CaMg3GeN4 (Cm), self-trapped electron by DFT (r2SCAN) (remark: no self-trapped carrier was found) -> polaron self-trapping energy 0.00 eV
Be2PN3 (Cmc21), interstitial H, in the growth that favours it most by r2SCAN with HSE06 band edges -> defect formation energy at the valence band maximum (q = +1) -0.82 eV, defect formation energy at the valence band maximum (q = -1) 7.27 eV
NbSe2 (P-6m2), layer: kind 3 of 3 by r2SCAN+rVV10 -> calculated 1L band gap 0.00 eV
orthorhombic Ba(NO₃)Cl (Pnma), (001) surface, terminated by Cl over Ba by DFT (r2SCAN) -> surface energy γ 0.39 J/m^2